| formula | space group | theory | m<sub>h</sub>* (harmonic average over directions) [m₀] |
|---|---|---|---|
| Mg<sub>7</sub>Se<sub>6</sub>Te | R3m | r²SCAN | 0.530 |